Task: estimate the GGA-PBEsol result for the neutral Cl self-interstitial in InNiRbCl6 [P312, trigonal] (cell size N_atoms = 27).
Answer: net spin magnetisation per cell 5 μ_B and maximum atom-resolved spin moment 1.284 μ_B